Within r2SCAN, CuSO4 (P-1) is found to have an effective mass m_n* for electrons 11° away from [1−1−1] of 7.7 m0 and an effective mass m_n* for electrons 18° away from [110] of 16 m0.
Au2Cs5Po (I4/mcm) was studied in r2SCAN, where its n(Cs 5p) per atom summed over filled states equals 6.0, its Cs 5p-band center vs. E_F (occupied states) equals -11.02 eV, its n(Au 5d) per atom summed over filled states equals 9.9, its Au 5d-band center vs. E_F (occupied states) equals -4.41 eV, its n(Po 6p) per atom summed over filled states equals 5.3 and its Po 6p-band center vs. E_F (occupied states) equals -2.51 eV.